DFT results

1. orthorhombic FeAl2 (#70), Rh substitutional on Fe (Rh_Fe), 1 in 16: r2SCAN+rVV10 (remark: doubtful: the moment doesn't fit the electron count, so bands are partly filled on this k-mesh) total spin moment per cell 0.852 μB, maximum local spin moment 1.743 μB